Simulation summary

[r2SCAN+D3(BJ)] tetragonal ordered In₀.₂Ga₀.₄Al₀.₄P in I4̄m2, (100) facet, film thickness 7.8 Å: ionisation energy = 5.57 eV
[MACE-MPA-0 (machine-learned potential)] orthorhombic YSO in Cmce, (110) facet, film thickness 7.7 Å: specific surface energy = 0.96 J/m²
[PBEsol] cubic In₄AuPd₃Zr₄Mg₄ in P4̄3m (remark: doubtful): N(E) within ~0.4 eV of E_F = 0.419 states/eV per atom
[PBEsol] trigonal ordered Cs₀.₅Rb₀.₅ZnP in P3̄m1: lowest zone-center optical phonon frequency (negative if imaginary) = 47.36 1/cm
[LDA] cubic NbFeF₆ in Fm3̄m: N(E) within ~0.4 eV of E_F = 0.572 states/eV per atom, spin polarisation of the electronic states near the Fermi level = -92.96 %, highest spin moment of any atom = 3.515 μ_B
[HSE12] tetragonal SnCu₂Au₂ in I4mm, Pt atom occupying an Au lattice site (10-fold site), 1 out of 10: N(E) within ~0.4 eV of E_F = 0.237 states/eV per atom
[PBEsol] BaCaIrZn6 in P3m1: N(E) within ~0.4 eV of E_F = 0.471 states/eV per atom
[r2SCAN] hexagonal In₂Pt₄YCa in P6̄m2: N(E) within ~0.2 eV of E_F = 0.401 states/eV per atom
[PBEsol] trigonal V₁₀Ge₇ in P3̄1m: N(E) within ~0.4 eV of E_F = 0.791 states/eV per atom
[HSE06] monoclinic Mo₂W₂V₇ in C2/m, (100) facet, film thickness 16.2 Å (remark: doubtful: it includes the strain energy of another functional's geometry): specific surface energy = 3.18 J/m²
[rev-vdW-DF2] triclinic NiSeS₅F₂ in P1: energy of mixing ΔE_mix (reference states: NiS₆F₂ and NiSe₆F₂, both in space group P1̄) = 2.036 meV/atom
[rSCAN] anticotunnite Li₂S, (010) facet, film thickness 3.8 Å: calculated bandgap energy = 3.01 eV
[PBEsol+DMFT] trigonal MnKSbI₆ in P312: maximum dynamically screened moment of a d shell in the paramagnetic state = 4.872 μ_B, largest equal-time local magnetic moment of any d shell = 4.885 μ_B
[HSE06] hexagonal AlCuMg₁₄ in P6̄m2, neutral Mg vacancy (next to 12 Mg), periodic cell with 48 atoms: N(E) within ~0.4 eV of E_F = 0.300 states/eV per atom
[HSE06] KMnCl3 in P21/m, neutral F interstitial, 30-atom cell, from the pure elements (remark: not the ground state; doubtful: it includes the strain energy of another functional's geometry): E_form = -1.90 eV
[PBEsol] Ni2AuIn2 in P3m1, Ag substituting for Ni (next to 6 Au, 2 In and 3 Ni), 1 in 12: N(E) within ~0.4 eV of E_F = 0.535 states/eV per atom
[LDA] Fe2CoNi in R3m, (11-20) surface, 6.2 Å film: calculated bandgap energy = 0.00 eV
[r2SCAN+D3(BJ)-ATM] tetragonal SnIr₂Sc₃ in P4/mmm, (101) facet, film thickness 9.0 Å: work function Φ = 3.52 eV
[HSE06+D3(BJ)] monoclinic ZrS₂I₂ in C2/m, neutral I antisite on the S site (site 1 of 2), periodic cell with 30 atoms: calculated width of the largest electronic gap close to E_F = 1.427 eV, calculated energy of the lowest unoccupied state relative to the highest occupied state = 1.427 eV, total magnetization of the cell = 1 μ_B, highest spin moment of any atom = 0.380 μ_B
[r2SCAN] LaMn12 in I4/mmm, Mo substituting for Mn (14-fold site), 4.17% Mo (remark: doubtful): unit-cell edge length a = 9.025 Å, lattice constant c = 5.166 Å, mean distance between the dopant and the closest atom = 2.484 Å, relative change in volume per atom = 14.22 %
[HSE06] trigonal ordered Hg₀.₅Zn₀.₅Se in P3m1, Cd atom occupying a Zn lattice site (site 4 of 4), 1 out of 12: calculated width of the largest electronic gap close to E_F = 0.478 eV, calculated energy of the lowest unoccupied state relative to the highest occupied state = 0.478 eV
[r2SCAN+rVV10] NiAuSn3 in P21/c: E_form = -0.07 eV/atom
[r2SCAN+D3(BJ)-ATM] Mg₂SeI₂, Te atom occupying a Se lattice site in a sheet, 1 out of 9: ionisation energy = 6.43 eV
[Stillinger-Weber (force field)] trigonal HgCd₂Se₂Te in P3m1: G_H = 22.74 GPa, aggregate Young's modulus Y (VRH) = 58.92 GPa, single-crystal elastic constant C11 = 78.63 GPa, single-crystal elastic constant C12 = 31.67 GPa, single-crystal elastic constant C13 = 31.31 GPa, single-crystal elastic constant C33 = 87.26 GPa